Calculated properties

rev-vdW-DF2 run on c-C(CF3)CHC(CF3)OSiO/Rh(211) finished: shortest bond from adsorbate C to surface Rh = 2.08 Å, shortest bond from adsorbate Si to surface Rh = 2.26 Å, longest F-C bond length within the adsorbate = 1.37 Å, longest C-C bond length within the adsorbate = 1.52 Å, longest C-O bond length within the adsorbate = 1.39 Å, O-Si bond length within the adsorbate = 1.72 Å